First-principles data

Within PBEsol, ZnGeO3 (R-3) (keeping the ZnSnO3 lattice) (remark: without LO-TO splitting) is found to have a maximum zone-center phonon frequency (no LO-TO splitting) of 586 cm-1.